Calculated properties

## PH3(a) → PH2(a) + H(a) on the Rh(211) facet
optB88-vdW//rev-vdW-DF2 results
remark: the same calculation in rev-vdW-DF2 missed its lab check; the saddle is mainly another motion than the bond's breaking
ETS − EIS, with the adsorbed reactant as initial state: 0.21 eV
ETS − E(gas-phase reactant): -1.51 eV

## MoSi2(110) surface step CHCCH(a) → CHCC(a) + H(a) (tetragonal phase, Mo/Si-terminated)
r2SCAN+rVV10//rev-vdW-DF2 results
remark: the same calculation in rev-vdW-DF2 missed its lab check; a much lower path may exist
ETS − EIS, with the adsorbed reactant as initial state: 1.68 eV

## the reaction CHCC* → CH* + C2* on Mo(321)
RPBE//rev-vdW-DF2 results
ETS − EIS, with the adsorbed reactant as initial state: 0.95 eV

## elementary step CH3CHCCCH2* → CH3CCCCH2* + H* on the Ru/Si-terminated (110) surface of RuSi in the CsCl structure type
RPBE//rev-vdW-DF2 results
ETS − EIS, with the adsorbed reactant as initial state: 1.24 eV
ETS − E(gas-phase reactant): 0.24 eV

## PH3* dissociation to PH2* + H* on Si-terminated RhSi(011), a MnP-type structure indexed with b < a < c
RPBE//rev-vdW-DF2 results
remark: the barrier may be too low, as DFT didn't follow the whole path
ETS − EIS, with the adsorbed reactant as initial state: 0.48 eV
ETS − E(gas-phase reactant): -0.07 eV

## surface reaction SiN(C(CH3)(NCH3))(CH3)(ads) → Me-amd(ads) + Si(ads) on Ru(10-15), Me-amd: N,N'-dimethylacetamidinate
r2SCAN+rVV10//rev-vdW-DF2 results
remark: the same calculation in rev-vdW-DF2 missed its lab check
ETS − EIS, with the adsorbed reactant as initial state: 0.53 eV

## CH3C(O)CC(CH)O(a) → CH2C(O)CC(CH)O(a) + H(a) on the Ir(211) facet
RPBE//rev-vdW-DF2 results
ETS − EIS, with the adsorbed reactant as initial state: 0.91 eV

## Ni(CO)4* → Ni(CO)3* + CO* on Al/Ni-terminated NiAl(110)
r2SCAN+rVV10//rev-vdW-DF2 results
remark: the same calculation in rev-vdW-DF2 missed its lab check
ETS − EIS, with the adsorbed reactant as initial state: 0.20 eV
ETS − E(gas-phase reactant): -0.58 eV

## splitting of chemisorbed SiF3I into adsorbed SiF3 and an iodine adatom on Si-terminated CoSi2(111)
optB88-vdW//rev-vdW-DF2 results
remark: the same calculation in rev-vdW-DF2 missed its lab check
ETS − EIS, with the adsorbed reactant as initial state: 0.55 eV
ETS − E(gas-phase reactant): 0.13 eV

## reaction Ni(iPr-dad)* → Ni* + iPr-dad* on Ni(111), iPr-dad: 1,4-diisopropyl-1,4-diazabutadiene
RPBE//rev-vdW-DF2 results
ETS − EIS, with the adsorbed reactant as initial state: 0.90 eV

## the reaction CNH2* → CNH* + H* on Al/Rh-terminated RhAl(110)
RPBE//rev-vdW-DF2 results
remark: a much lower path may exist
ETS − EIS, with the adsorbed reactant as initial state: 1.40 eV

## the reaction Ta(NH3)Cl4* → Ta(HCl)(NH2)Cl3* on N-terminated ε-TaN(10-11)
RPBE//rev-vdW-DF2 results
remark: only an estimate, as no saddle converged; further bonds break past the saddle
ETS − EIS, with the adsorbed reactant as initial state: 1.74 eV

## the reaction CH3CCH* → CH3C* + CH* on Al-terminated Al3Ti(110)
r2SCAN+rVV10//rev-vdW-DF2 results
remark: the same calculation in rev-vdW-DF2 missed its lab check
ETS − EIS, with the adsorbed reactant as initial state: 1.02 eV
ETS − E(gas-phase reactant): -1.15 eV

## C2H5(ads) → C2H4(ads) + H(ads) on IrAl(110) with mixed Al/Ir termination
rev-vdW-DF2 results
remark: this method missed its lab check
ETS − EIS, with the adsorbed reactant as initial state: 0.55 eV

## Ti(NH3)I3(ads) → Ti(NH2)I3(ads) + H(ads) on TiN(100) with mixed N/Ti termination
RPBE//rev-vdW-DF2 results
ETS − EIS, with the adsorbed reactant as initial state: 0.60 eV